Compound & Symmetry & Theory & abs. cross section per particle volume (small sphere in water, 400–700 nm) [μm²/μm³] & abs. cross section per particle volume (small sphere in water, 700–1350 nm) [μm²/μm³] \\
\hline
HfGa2Ge & #139 & r2SCAN & 8.5 & 4.0 \\
ordered Hf0.25Ti0.75 & #59 & r2SCAN & 12 & 3.8 \\
ScCuAl2 & #63 & r2SCAN & 14 & 4.0 \\
NaSi17 & #227 & r2SCAN & 2.6 & 3.1 \\